compound, space group, method, remark, r2SCAN spin Hall conductivity with spin polarization parallel to the spin current [ħ/e S/cm], σSH (r2SCAN) [ħ/e S/cm]
keithconnite (Pd20Te7), -, "r2SCAN, intrinsic part, bands filled at 300 K", -, 188, 463
LiThIr4, F-43m, "r2SCAN, intrinsic part, bands filled at 300 K", without its moments, 0, -262
BiTeSe3, P21/m, "r2SCAN, intrinsic part, bands filled at 300 K", -, 115, 3
Hf3Si2, P4/mbm, "r2SCAN, intrinsic part, bands filled at 300 K", -, 10, -300
Zr2CAs, P63/mmc, "r2SCAN, intrinsic part, bands filled at 300 K", -, 5, -95
HfTiC2, R-3m, "r2SCAN, intrinsic part, bands filled at 300 K", -, 4, -300
TiW3, Fm-3m, "r2SCAN, intrinsic part, bands filled at 300 K", -, 0, -464
Sc4SbS2, Cmcm, "r2SCAN, intrinsic part, bands filled at 300 K", -, 24, -54